First-principles data

Y2PdCuAl4(010) surface (space group No. 38), 8.5 Å slab by DFT-r2SCAN → theoretical band gap 0.0 eV